Calculated properties

* Sr<sub>0.25</sub>Ba<sub>0.75</sub>Bi<sub>2</sub>Ta<sub>2</sub>O<sub>9</sub> (I4/mmm), randomly substituted solid solution: r²SCAN (remark: The cell didn't keep the structure that is given, since the atoms of one kind of site moved 0.51 Å together, so its values are those of a distorted form) atomic volume 14.2 Å^3/atom
* Hf1 O4 Si1, interstitial carbon diffusion, zircon-type, q = -2: HSE06 (remark: this method missed its lab check) energy barrier to migration along [1 0 0] 1.37 eV
* Laves phase U<sub>2</sub>Fe<sub>3</sub>Ge (P6<sub>3</sub>/mmc), (10-11) surface, outermost layer a half-occupied layer of UFe, subsurface Ge: r²SCAN E<sub>vac</sub> − E<sub>F</sub> 3.55 eV
* Co7 Fe9 (Pm-3m), (110) surface, outermost layer Fe<sub>4</sub>Co<sub>4</sub>, subsurface Fe<sub>5</sub>Co<sub>3</sub>: r²SCAN E<sub>vac</sub> − E<sub>F</sub> 4.91 eV
* Mo<sub>0.256</sub>W<sub>0.744</sub>S<sub>2</sub> (R3m), randomly substituted solid solution: HSE06 calculated E<sub>g</sub> 1.55 eV
* Cd1 Mg1 Se4 Zn2 (I-42m), selenium-site vacancy: DD-RSH-CAM (2+/0) defect level above the top of the valence band 1.71 eV, (2+/0) defect level below the bottom of the conduction band 1.38 eV
* monazite-type BiAsO<sub>4</sub>, oxygen self-interstitial, in the growth environment that most promotes this defect: r2SCAN with HSE06 band edges (remark: further charges may be stable) midgap formation energy 2.12 eV
* N1 O1 S2 Y3 (C2/m), sulfur-on-oxygen antisite: r2SCAN with HSE06 band edges (2+/+) defect level above the top of the valence band 0.21 eV, (2+/+) defect level below the bottom of the conduction band 3.02 eV, (+/0) defect level above the top of the valence band 0.64 eV, donor ionization energy (+/0) 2.60 eV